Calculated properties

monoclinic yttrium orthoniobate (P2/c), neutral Nb-on-Y antisite, 24-site supercell by HSE06 -> average outward movement of the atoms coordinating the defect site -0.128 angstrom, maximum host-atom displacement Δr$_{max}$ 0.282 angstrom
hexagonal CaGaSn (P6$_{3}$/mmc), neutral vacant Ga site, 36-site supercell by r2SCAN -> average outward movement of the atoms coordinating the defect site -0.085 angstrom, maximum host-atom displacement Δr$_{max}$ 0.386 angstrom
monoclinic molybdenum trichloride oxide (P2$_{1}$/c), neutral vacant O site, 40-site supercell by r2SCAN+rVV10 -> average outward movement of the atoms coordinating the defect site 0.592 angstrom, maximum host-atom displacement Δr$_{max}$ 0.593 angstrom
tetragonal CaRhCoP$_{2}$ (I$\bar{4}$m2), neutral Co-on-Rh antisite, 25-site supercell by r2SCAN -> average outward movement of the atoms coordinating the defect site -0.101 angstrom, maximum host-atom displacement Δr$_{max}$ 0.101 angstrom
monoclinic Tl$_{2}$PbZrS$_{4}$ (C2/c), neutral Zr-on-Pb antisite, 32-site supercell by r2SCAN -> average outward movement of the atoms coordinating the defect site -0.249 angstrom, maximum host-atom displacement Δr$_{max}$ 0.335 angstrom
rhombohedral Ti$_{2}$W$_{2}$C$_{3}$ (R3m), neutral vacant C site (next to 6 W), 28-site supercell by r2SCAN -> average outward movement of the atoms coordinating the defect site -0.105 angstrom, maximum host-atom displacement Δr$_{max}$ 0.156 angstrom
trigonal Ga$_{5}$AlN$_{4}$P$_{2}$ (P3), neutral vacant P site (next to 4 Ga), 36-site supercell by r2SCAN -> average outward movement of the atoms coordinating the defect site -0.223 angstrom, maximum host-atom displacement Δr$_{max}$ 0.266 angstrom
ZrMnFeP2 (I-4m2), neutral Mn vacancy, 25-atom cell by PBEsol -> average outward movement of the atoms coordinating the defect site -0.117 angstrom, maximum host-atom displacement Δr$_{max}$ 0.117 angstrom
orthorhombic CaMo$_{2}$O$_{4}$ (Cmcm), neutral vacant Mo site, 42-site supercell by r2SCAN -> average outward movement of the atoms coordinating the defect site 0.136 angstrom, maximum host-atom displacement Δr$_{max}$ 0.700 angstrom
ZrTa4C5 (I4/mmm), neutral Ta vacancy (site 1 of 2), 50-atom cell by r2SCAN -> average outward movement of the atoms coordinating the defect site 0.090 angstrom, maximum host-atom displacement Δr$_{max}$ 0.197 angstrom
orthorhombic Co$_{2}$AuSn (Pmmm), neutral vacant Sn site, +1% biaxial strain in the (100) plane ({110} in the parent tetragonal cell), 32-atom supercell by PBEsol -> average outward movement of the atoms coordinating the defect site -0.168 angstrom, maximum host-atom displacement Δr$_{max}$ 0.270 angstrom
orthorhombic cobalt phosphosulphide (Pmn2$_{1}$), neutral Co-on-S antisite, 24-site supercell by r2SCAN -> average outward movement of the atoms coordinating the defect site 0.057 angstrom, maximum host-atom displacement Δr$_{max}$ 0.074 angstrom